Within HSE06 ΔSCF on r2SCAN+rVV10 geometries, an O atom (bonded to H and C, and to Hf of the surface; donating an H bond to O) of intact adsorbed EtCOOH on clean (-111) face of HfO2 in the monoclinic phase (coverage = 0.76/nm2) (remark: not checked against measurements; at best metastable, as a reacted form is lower; a bond of the surface opens) is found to have a core-level O 1s binding-energy shift (relative to O bonded to H and C in gaseous EtCOOH) of -2.30 eV.